First-principles data

Fe8 Nb3 Zn1 (space group R3m) by PBEsol+DMFT at 600 K with a fixed double counting, paramagnetic -> paramagnet's gap by DMFT 0.0 eV, largest instantaneous local moment along one axis by DMFT 2.65 μB, paramagnet's largest lasting local moment along one axis by DMFT 2.33 μB
Ni2 Si1 V3 (space group Fd-3m) by GGA-PBEsol -> density 6.82 g/cm³, energy above competing phases 108 meV/atom, states at Fermi level 1.29 per eV per atom
Hf1 O3 Zn1 (space group R-3) by r2SCAN meta-GGA -> formation energy -2.82 eV per atom
Ge2 Zr1 (space group Fddd) by r2SCAN meta-GGA -> density 7.24 g/cm³, energy above competing phases 90 meV/atom, cohesive energy 5.02 eV/atom, states at Fermi level 0.33 per eV per atom
Bi2 Co1 Te5 (space group P1) by r²SCAN+rVV10 -> volume 30.9 Å³ per atom
CuGa3O6 (space group P-31m) by r2SCAN meta-GGA -> magnetic moment 0.00 μB per atom
In1 K1 Se2 (space group I4/mcm) by r2SCAN meta-GGA -> electronic permittivity by r2SCAN 5.40
Ni2 O4 Pd1 (space group Cmmm) by r²SCAN+U -> volume 10.7 Å³ per atom